DFT results

formula, case, theory, ground-state partial charge on Mo from Bader analysis [e], Bader charge of Mo with the core hole (hole charge included) [e]
uncovered (110) face of molybdenum, surface Mo atom (bonded to 10 Mo; level with the surface's top heavy atom; one of 16 alike), r2SCAN on r2SCAN+rVV10 geometries, -0.06, -0.49